Calculated properties

formula	case	theory	remark	result
the gas-phase protolysis Mo(OH)2F4 + H2O → Mo(OH)3F3 + HF	-	CCSD(T)//ωB97X-D3(BJ)	the same calculation in ωB97M-V missed its lab check on activation energies; its basis overbinds saddles with such heavy atoms, so the barrier is probably too low	activation enthalpy at 298 K (from separated reactants, singlet path) 36.7 kJ/mol
monoclinic hafnium dioxide	Mg_Hf–Nb_Hf pair, in its lowest form at each charge	HSE06	not checked against measurements	lowest principal value of the elastic dipole (positive if it expands the crystal) (charge -1, Fermi level at the valence band top) -8.4 eV; middle principal value of the elastic dipole (positive if it expands the crystal) (charge -1, Fermi level at the valence band top) -6.0 eV; highest principal value of the elastic dipole (positive if it expands the crystal) (charge -1, Fermi level at the valence band top) -2.0 eV
gas-phase abstraction Cu(P(CH3)3)(acac) + OH → Cu(P(CH2)(CH3)2)(acac) + H2O	acac: acetylacetonate	r²SCAN-D4//ωB97X-D3(BJ)	the same calculation in ωB97M-V missed its lab check on activation energies; the saddle lies below the separated products	activation enthalpy at 298 K (from separated reactants, doublet path) -100.4 kJ/mol
Ga₂O₃ in the amorphous phase	O vacancy holding one H (charge 0; as H on metal; the missing O was bonded to 3 Ga; nearest metals Ga at 1.9 Å, Ga at 2.1 Å, Ga at 2.1 Å, Ga at 3.1 Å and Ga at 3.6 Å)	r2SCAN	not checked against measurements; a learned potential made the glass; this form is never the stable one in HSE06	standard deviation of the whole ESR pattern from In, Ga and H hyperfine splittings 170.0 mT; standard deviation of the whole ESR pattern from In, Ga and H hyperfine splittings (without the nucleus that adds most) 15.2 mT; participation ratio of the spin (as a share of a cell of about 180 atoms) 0.024
Mn at the coincidence interface of Cu(111) with Mo(110)	one solute atom per 1.11 nm², matched at 10:8 surface cells, rotated by 5.3°, Mo strained by 0.3% and -1.7%	r2SCAN	this method missed its lab check; an idealized interface, with no sites tried inside the Mo; the conductor would break within itself first	Rice-Wang change in the work of separation per solute atom (negative if embrittling) (solute on the Mo fracture surface) 0.28 eV; change in the work of separation per area (solute on the Mo fracture surface) 0.04 J/m²
hydroxylated wurtzite ZnO(10-10), with 3.0 terminal OH, 3.0 bridging OH and 3.0 H2O per nm²	Zr atom (in C6H18N3Zr; bonded to 3 N, and to 2 O of the surface) of the adsorbed product of the step O-H* + Zr(NMe2)4 → O-Zr(NMe2)3* + HNMe2, coverage 0.75 per nm²	r²SCAN ΔSCF on r²SCAN+rVV10 geometries	its lab check passed, but had no case like this; its calibration, in a metal, may not carry over; the product may have lower forms; less sure for a transition metal in a compound	core-level Zr 3d5/2 binding energy (from the vacuum level of the adsorbate-free surface, calibrated to one measured line) 185.07 eV
freestanding Al₂O₃ thin film with (2̄01) surfaces and 6 cation layers derived from the bulk θ structure (C2/m)	indexed on a 11.8 × 2.9 × 5.6 Å cell, 2×1 cell, with 4 H2O taken up on each face per 41 Å² cell	r²SCAN on r²SCAN+rVV10 geometries	not checked against measurements; some molecules are loosely bound and turn easily; sensitive to the arrangement of H	magnitude of the difference between its faces' vacuum levels 0.00 eV
O₃ on fluorinated MgO(111) exposing 13.1 bridging F per 100 Å²	coverage 1.09 per nm², intact	r²SCAN+rVV10	not checked against measurements	adsorption energy (negative if bound) -0.18 eV
Hf interstitial in hydrogenated amorphous silicon nitride (a-SiN:H, 20 at.% H)	charge +2, mean over cells' lowest sites	r2SCAN	this method missed its lab check; the glass is a bond-switching model	distance from Hf to its nearest atom 1.93 Å
the gas-phase protolysis Ni(EtCp)2 + HCl → Ni(EtCp)Cl + EtCpH	EtCpH: 1-ethylcyclopentadiene	ωB97X-D3(BJ)	-	reaction entropy at 298 K and 1 bar 53.0 J/(mol K); zero-point contribution to the reaction enthalpy 10.3 kJ/mol
C-type yttrium(III) oxide	Vac_Y, on the Y site with 6 O neighbours at a mean 2.28 Å, net spin 1 μB at charge 0 and 0 μB at charge -1	r2SCAN	one charge is never the lowest (negative U); the host also self-traps holes; such energies were too low in their lab check	vertical emission energy if radiative (hole capture at charge -1) 0.21 eV; vertical photoionization energy (hole release from charge 0) 2.66 eV
a-InGaZnO (In:Ga:Zn = 1:3:6)	O atom (bonded to 1 In, 2 Ga and 1 Zn at 1.90 to 2.18 Å), defect-free, quenched sample 5	HSE06 on r²SCAN geometries	such values missed their lab check; a learned potential made the glass	quadrupole coupling C_Q of ¹⁷O -2.01 MHz